First-principles data

DFT (PBEsol) run on YbSiCO (P3m1), on the lattice of EuSiCO finished: mean NN distance = 1.980 Å, average distance from the Yb site to its 4 nearest neighbors = 2.290 Å
PBEsol+D3 run on MgZn₂O₃ (Cmc2₁), Cmc21 order with 33% unlike pairs (remark: doubtful: it includes the strain energy of another functional's geometry) finished: E_f = -1.87 eV/atom
WC run on ordered PbZr₀.₅Hf₀.₅O₃ (R3m) finished: orientationally averaged effective hole mass (harmonic average) = 0.862 mₑ
rSCAN run on CdTe2 (Pa-3) finished: average electron effective mass = 0.29 mₑ
optB88-vdW run on Hf₂Ta₃C₅ (R3̄m) finished: mean density of states in a window of roughly ±0.2 eV centred on E_F = 0.261 states/eV per atom
SevenNet-l3i5 (machine-learned potential) run on Ag₄In (P6̄m2), +3.6% biaxial strain in the (0001) plane finished: atomic volume = 19.9 Å3/atom
SevenNet-l3i5 (machine-learned potential) run on Na₂HCl (R3̄m) finished: softest optical mode frequency at q = 0 (negative if unstable) = 124.0 cm⁻¹
DFT (PBE) run on BaSnS2 (R-3m), on the lattice of PbSnS2 (remark: without LO-TO splitting) finished: ω_max(Γ) = 256 cm⁻¹
MACE-MPA-0 (machine-learned potential) run on TiCo₂PdSi₈ (P4/mmm) finished: atomic volume = 14.5 Å3/atom
DFT-LDA run on Sb₂Te₃, freestanding sheet, +0.8% uniaxial strain along a shortest lattice vector finished: softest optical mode frequency at q = 0 (negative if unstable) = 50.19 cm⁻¹
PET-OMat-S (machine-learned potential) run on ordered Cd₀.₇₅Mg₀.₂₅S₀.₇₅Se₀.₂₅ (P3m1) finished: elastic modulus C44 = 15.26 GPa, Poisson's ratio (Hill) = 0.351, polycrystalline longitudinal elastic wave velocity v_l = 4.169 km s⁻¹, transverse wave speed c_T in a polycrystalline solid = 1.999 km s⁻¹, Debye temperature (elastic) = 225.0 K
DFT (PBEsol) run on ordered Hf₀.₂₅Ti₀.₇₅N (Cmmm), +2% biaxial strain in the (001) plane, other dimensions held finished: mean density of states in a window of roughly ±0.2 eV centred on E_F = 0.446 states/eV per atom, strain energy per atom = 16.01 meV per atom, average in-plane normal stress (+ tensile, − compressive) = 12.64 GPa
DFT (PBEsol) run on LaSc (P4/mmm), +2% biaxial strain in the (001) plane, other dimensions held finished: mean NN distance = 3.405 Å, minimum first-shell coordination distance d_min of La = 3.405 Å, maximum first-shell bond length around lanthanum = 3.690 Å
DFT (PBEsol) run on alpha-CdIn₂Se₄, -3.6% uniaxial strain along [100] finished: atomic volume = 28.1 Å3/atom
DFT-LDA run on Sc2Ge2Te5 (P-3m1), -1% uniaxial strain along [1-100] finished: calculated electronic band gap = 0.54 eV
PW91 run on HfTiCN (P4/mmm) finished: E_f = -1.40 eV/atom